1. PbZnO2 (P4mm), +2.4% uniaxial strain along [110]: rev-vdW-DF2 a 4.052 Å, c 3.994 Å, mass density 7.716 g/cm^3, mean nearest-neighbor separation 2.134 Å, minimum first-shell distance around O 2.049 Å, longest center-to-vertex distance in the O coordination polyhedron 2.049 Å
2. Ge<sub>4</sub>SSe<sub>3</sub> (Pm), +1% biaxial strain in the (001) plane: rev-vdW-DF2 a 4.416 Å, unit-cell edge length b 3.880 Å, c 10.88 Å, mass density 4.981 g/cm^3, mean nearest-neighbor separation 2.540 Å, minimum first-shell distance around Ge 2.430 Å
3. V<sub>6</sub>Li<sub>3</sub>O<sub>16</sub> (Pm): PBE+U a 6.795 Å, unit-cell edge length b 3.666 Å, c 12.03 Å, β (conventional cell) 104.8 deg
4. FeKSe<sub>2</sub> (C2/c): PBE (remark: not the ground state) a 7.337 Å, unit-cell edge length b 11.69 Å, c 5.600 Å, mass density 3.784 g/cm^3, mean nearest-neighbor separation 2.618 Å, β (conventional cell) 112.5 deg